Q: What does RPBE give for diffusion of the pair of substitutional S and a vacancy on Ru sites along the Σ5 (310)[001] symmetric tilt grain boundary in CsCl-type RuAl (remark: not checked against measurements; may depend on the cell's width; the defect's lowest form includes an antisite, and might come apart)?
A: The defect segregation energy with respect to bulk RuAl (negative = bound) is -2.49 eV.

Task: estimate the RPBE result for diffusion of the interstitial N along the coincidence interface of RuAl(110) with N-terminated TiN(111) (13:21 supercell match, relative rotation 11.3°, with the strain (1.7% and -1.2%) applied to TiN) (remark: the same calculation in r2SCAN missed its lab check; an idealized interface).
Answer: defect segregation energy with respect to bulk RuAl (negative = bound) -0.20 eV

Task: estimate the GGA-PBEsol result for diffusion of the Al vacancy along the coincidence interface of RuAl(110) with O-terminated α-quartz SiO2(0001) (matched at 10:6 surface cells, rotated by 0°, SiO2 strained by 1.1% and -1%) (remark: the same calculation in r2SCAN missed its lab check; an idealized interface; may depend on the cell's width; not relaxed in its magnetic state; the interface was relaxed in a higher electronic state).
Answer: defect segregation energy with respect to bulk RuAl (negative = bound) -2.41 eV

Q: What does GGA-PBEsol give for diffusion of the interstitial H along the coincidence interface of RuAl(110) with Si-terminated 3C-SiC(111) (13:20 supercell match, relative rotation 16.1°, with the strain (0.8% and -1.3%) applied to SiC) (remark: the same calculation in r2SCAN missed its lab check; an idealized interface)?
A: The defect segregation energy with respect to bulk RuAl (negative = bound) is -0.71 eV.